DFT results

crystal  symmetry  case  theory  work function Φ [eV]
Al₂CuRh  P4/mmm  (110) facet, 6.3 Å thin film  RPBE  4.43